Computed values

| Crystal | Space group | Case | Method | Change in cell volume induced by one extra lithium atom [Å3] | Change in the cell's net magnetic moment due to a single lithium interstitial [μ_B] |
|---|---|---|---|---|---|
| CaV2O6 | C2/m | interstitial Li | DFT-r2SCAN | -22.2 | 1 |
| chromatite (CaCrO4) | - | Li in an interstitial position | DFT-r2SCAN | 4.0 | 0.97 |